First-principles data

r²SCAN gives barium-doped ZrO2 in the polar Pca2_1 phase, Ba on 6.25% of cation sites with compensating V_O on 3.12% of O sites (fully relaxed, one Zr30Ba2O62 special quasirandom structure (SQS), single-domain, x_1 along the long axis and x_3 along P, with P referenced to fluorite) (remark: not checked against measurements) a piezoelectric stress coefficient e33 of -1.57 C/m2, a piezoelectric stress coefficient e31 of -1.89 C/m2, a piezoelectric stress coefficient e32 of -2.39 C/m2, a piezoelectric stress coefficient e15 of -0.46 C/m2 and a piezoelectric stress coefficient e24 of 0.50 C/m2.